Crystal, System, Theory, Remark, Result
1T-PtSe₂-monolayer-supported W5 cluster, no chemical reaction with the support, r2SCAN+rVV10, this method missed its lab check; rests on an intact structure that is metastable against reacting with the surface; the flat form isn't level, energy of the heaped or upright form less the flat-lying form -1.97 eV
bare (001) face of TiSi₂ in the C54 structure (Strukturbericht notation), "MoCl5 adsorbed on a full inhibitor layer of (dimethylamino)trimethylsilane (bound by SiMe3(NMe2) → SiC3H9* + C2H6N*; 1.3 per nm²), less one molecule per cell,, 1.57 nm² slab cell, gas phase at 10 Pa", transition-state theory on r2SCAN+rVV10, "not checked against measurements; the inhibitors move aside, over an unknown barrier; the slab has a lower form; with estimated vibrations", "log10 of the equilibrium fractional coverage by the intact molecule at 400 °C, ignoring reactions 0.0"
hydroxylated hexagonal La₂O₃(0001) (10.0 OH/nm²), "surface O atom (bonded to 2 H and 2 La; donating an H bond to O, donating an H bond to S; 0.1 Å above the adsorbate-free surface's top heavy atom) beside reacted EtSH (split into C2H5S (on La) and H (on O)), surface concentration Γ = 0.83 nm⁻²", PBEsol ΔSCF on r2SCAN+rVV10 geometries, "its lab check passed, but had no case like this; one of several forms of this termination; the surface is metastable, as it has a lower form; the substrate's O line converged slowly; other products may be lower; a little less sure, as it converged slowly", O 1s BE shift from the substrate signal 3.57 eV
"Mo(110)-(2×1)-O (θ = 1/2, 3-fold hollow sites)", "N atom (bonded to H, N and C) of intact adsorbed benzotriazole, surface concentration Γ = 0.89 nm⁻²", RPBE ΔSCF on r2SCAN+rVV10 geometries, "its lab check passed, but had no case like this", "N 1s core-level binding energy (CLBE, Fermi-level reference, aligned to one measured peak) 400.47 eV"
tetragonal NbRu, r2SCAN-optimized geometry, HSE06 + Boltzmann transport with a constant mean free path, not checked against measurements; the lattice has imaginary phonons at 295 K in one or more functionals, "orbital MR (B ⊥ I, Bλ = 100 T nm, three-axis average) 0.36 %; orbital MR (B ⊥ I, Bλ = 1000 T nm, three-axis average) 18 %; longitudinal orbital MR (three-axis average, field × mean free path = 100 T nm) 0.19 %; longitudinal orbital MR (three-axis average, field × mean free path = 1000 T nm) 7.2 %"
one additional N atom incorporated in an amorphous Ta₄N₅ matrix, "in one cell, at the highest saddle of the easiest endless path, with nearby atoms N 1.47, Ta 2.04, Ta 2.20, Ta 2.32, Ta 2.49 Å away", DFT (r2SCAN), "a learned potential made the glass; no mode is imaginary here, as the unstable one also moves the host", ω_min of the three N vibrational modes in the frozen-host approximation 312 cm⁻¹; rigid-host ν_vib(N) for the middle of the three modes 420 cm⁻¹; highest of the three normal-mode frequencies of nitrogen in a rigid host 715 cm⁻¹
gas-phase unimolecular decomposition of the Ni(CO)(PH₃) cation to the Ni(PH₃) cation and neutral CO, -, ωB97M-V//ωB97X-D3(BJ), "not checked against measurements; unsure, as CCSD(T) disagrees; the double hybrid and the other functionals disagree", E_diss at 0 K 1.46 eV
atomic Si adsorbed on Si-terminated HfSi(210) (axes b < c < a), -, RPBE//rev-vdW-DF2, the same calculation in rev-vdW-DF2 missed its lab check, "formation energy (reference species: SiH₄(g), H₂(g)) 0.17 eV"